{"formula": "Sr2Ti4O9F2", "sg": "C2/m", "xc": "DFT (r2SCAN)", "modulus of rigidity (G) [GPa]": 61.2, "Young's modulus [GPa]": 159, "Poisson's ratio σ": 0.30, "volumetric mass density [g cm⁻³]": 4.36, "K [GPa]": 125, "universal anisotropic index": 0.61}
{"formula": "Zr3Te2S4", "sg": "P3m1", "xc": "r2SCAN+rVV10", "modulus of rigidity (G) [GPa]": 21.3, "Young's modulus [GPa]": 52.5, "Poisson's ratio σ": 0.23, "volumetric mass density [g cm⁻³]": 4.76, "K [GPa]": 27.7, "universal anisotropic index": 3.3}
{"formula": "CaYAl4", "sg": "F-43m", "xc": "DFT (r2SCAN)", "remark": "metallic, and in good metals electrons carry most of the heat", "ratio of bulk modulus to shear modulus": 1.30, "longitudinal sound velocity v_L [km/s]": 6.80, "shear-wave speed c_s [km/s]": 4.19, "v_m [km/s]": 4.62, "Debye temperature [K]": 502, "κ_min [W m-1 K-1]": 1.1}
{"formula": "Nb2PdSe2S4", "sg": "C2/m", "xc": "r2SCAN+rVV10", "V/N [A^3/atom]": 20}
{"formula": "MgPd2Zn2Ga2", "sg": "R-3m", "xc": "DFT (r2SCAN)", "occupation n_4d per Pd atom": 9.4, "centre of gravity of the occupied Pd 4d states with respect to the Fermi energy [eV]": -3.85, "occupation n_3d per Zn atom": 10, "centre of gravity of the occupied Zn 3d states with respect to the Fermi energy [eV]": -7.64, "occupation n_4s per Ga atom": 1.4, "centre of gravity of the occupied Ga 4s states with respect to the Fermi energy [eV]": -6.82}
{"formula": "La2NiIn8", "sg": "P4/mmm", "xc": "DFT (r2SCAN)", "mean Bader basin volume V_Bader of La [Å³]": 23.2, "mean Bader basin volume V_Bader of Ni [Å³]": 16.8, "mean Bader basin volume V_Bader of In [Å³]": 26.3}
{"formula": "Cu2HfGa", "sg": "P63/mmc", "xc": "DFT (r2SCAN)", "remark": "metallic, and in good metals electrons carry most of the heat", "ratio of bulk modulus to shear modulus": 2.17, "longitudinal sound velocity v_L [km/s]": 4.77, "shear-wave speed c_s [km/s]": 2.55, "v_m [km/s]": 2.85, "Debye temperature [K]": 345, "κ_min [W m-1 K-1]": 0.91}
{"formula": "Co7Al3", "sg": "C2/m", "xc": "DFT (r2SCAN)", "logarithmic volume derivative of the magnetic moment": 0.71, "K [GPa]": 180}
{"formula": "Ca6In5Bi", "sg": "Cmmm", "xc": "DFT (r2SCAN)", "elastic constant C44 [GPa]": 26.7, "elastic constant C55 [GPa]": 34.2, "elastic constant C66 [GPa]": 14.3}
{"formula": "LiGaSnSe4", "sg": "I-4", "xc": "r2SCAN+rVV10", "ΔE(VB1–VB2) [eV]": 0.00}
{"formula": "ordered Cs0.5Na1.5TlI3", "sg": "C2/m", "xc": "r2SCAN+rVV10", "E_above_hull [meV per atom]": 36, "atomization energy per atom [eV atom⁻¹]": 2.71, "volumetric mass density [g cm⁻³]": 4.84, "spin-orbit-corrected formation energy per atom [eV atom⁻¹]": -1.205}
{"formula": "Y3NiRu", "sg": "Pmmn", "xc": "DFT (r2SCAN)", "reflectance (λ = 450 nm) [%]": 53, "reflectance (λ = 550 nm) [%]": 56, "reflectance (λ = 633 nm) [%]": 56, "reflectance (λ = 650 nm) [%]": 57}